Simulation summary

bct Sn (I4/mmm) by r2SCAN+SOC (remark: doubtful: it includes the strain energy of another functional's geometry) -> ΔE with respect to the β-tin structure 100.1 meV per atom